hexagonal lanthana, defect pair of a nitrogen dopant on an oxygen site and a germanium dopant on a lanthanum site, charge state +3, total spin 1/2, O site with CN = 4 (avg. O–La 2.39 Å), point group ≈ C1 by DD-PBE0 on HSE06 geometries => integrated spin density summed over all Ge sites 0.00 electrons, integrated spin density summed over all La sites 0.01 electrons, integrated spin density summed over all N sites 0.63 electrons, integrated spin density summed over all O sites 0.35 electrons
diamond-cubic Ge [Fd-3m], W on Ge's site, at the measured lattice, charge 0, spin 1, about Td symmetry by HSE06 => integrated spin density summed over all Ge sites 0.23 electrons, integrated spin density summed over all W sites 1.77 electrons